DFT results

Compound, Space group, System, Theory, Remark, q_max (stable charge states) [e]
InAl3P4, P-43m, "Cr on Al's site, an ordered alloy", DD-RSH-CAM, a charge may not be stable; this method missed its lab check, 1